Calculated properties

HSE06 predicts that F(O)–V(O) in hexagonal lanthanum(III) oxide (space group #164) (charge -3, spin 1, on the O site with 6 La at a mean 2.73 Å and the O site with 4 La at a mean 2.39 Å, about C1 symmetry) (remark: the ground state is unsure) has a net spin on all the F atoms of 0.07 electrons, a net spin on all the La atoms of 1.30 electrons and a net spin on all the O atoms of 0.63 electrons.